{"formula": "CaAu10Bi", "sg": "Pmmm", "xc": "r2SCAN", "colour CIELAB (L*)": 81, "colour CIELAB (a*)": 4, "colour CIELAB (b*)": 10, "colour CIELAB (C*)": 11}
{"formula": "FePd6Cu", "sg": "P4/mmm", "xc": "r2SCAN", "colour CIELAB (L*)": 86, "colour CIELAB (a*)": 1, "colour CIELAB (b*)": 3, "colour CIELAB (C*)": 3}
{"formula": "Ca2NiAl4Ge2", "sg": "I4/mmm", "xc": "r2SCAN", "colour CIELAB (L*)": 76, "colour CIELAB (a*)": 1, "colour CIELAB (b*)": -5, "colour CIELAB (C*)": 5}
{"formula": "CuInPoSe", "sg": "I212121", "xc": "r2SCAN+rVV10", "colour CIELAB (L*)": 63, "colour CIELAB (a*)": 2, "colour CIELAB (b*)": 2, "colour CIELAB (C*)": 3}